| compound | symmetry | case | functional | calculated band-gap energy [eV] |
|---|---|---|---|---|
| BGa8N24Zr32 | P-6m2, hexagonal | no spin | r2SCAN | 0.00 |